Calculated properties

The (100) surface of Ga6PAs5 (space group C2) (17.9 Å film) was studied in r2SCAN+SOC, where its ionization potential equals 5.15 eV.

Pb2SeTe (010) (space group C2/m, No. 12) (4.4 Å film) was studied in PBEsol, where its ionization potential equals 4.75 eV.